| crystal | space group | case | functional | magnetization M [μ_B/atom] |
|---|---|---|---|---|
| HfMnTe4 | #164 | - | HSE06 | 0.51 |
| Co2ZnGa | #139 | - | r2SCAN | 0.00 |
| rutile vanadium(IV) oxide | #136 | applied [110]–[001] shear of +0.75% | HSE06 | 0.33 |
| Sr2RuAlSe6 | #225 | - | r2SCAN | 0.27 |